| compound | symmetry | case | method | remark | result |
|---|---|---|---|---|---|
| Ti2InGe | P4/mmm | - | DFT (LDA) | - | average DOS within approximately ±0.2 eV of the Fermi level 0.529 states/eV per atom; Fermi-surface average of v_F 3.828 10⁵ m/s |
| YNi2P2 | P4/nmm | - | DFT (PBEsol) | - | calculated electronic band gap 0.00 eV |
| MgHf2B6 | P6/mmm | lattice parameters set to MgNb2B6 values | TPSS | - | calculated electronic band gap 0.00 eV |
| orthorhombic tritantalum pentanitride | - | uniaxial [100] strain of +3% | DFT (r2SCAN) | - | calculated electronic band gap 1.43 eV |
| B2PN | I-42d | - | GFN1-xTB (tight binding) | - | m_h* (harmonic average over directions) 1.414 mₑ; Voigt–Reuss–Hill shear modulus 205.2 GPa; Young's modulus (Voigt–Reuss–Hill average) 480.4 GPa; elastic tensor component C11 462.4 GPa; elastic tensor component C12 133.1 GPa |
| NbCo2 | P6_3/mmc | biaxially strained by -0.8% in the (0001) plane | HISS | doubtful: the run may have ended in a false, metastable or unconverged electronic or spin state | magnetization M 1.35 μB per atom |
| LaAuO2 | P2/c | - | MS2 | doubtful: it includes the strain energy of another functional's geometry | E_form -2.25 eV atom⁻¹ |
| Ca2MoAgO6 | C2/m | - | MACE-MPA-0 (machine-learned potential) | - | bulk modulus 82 GPa |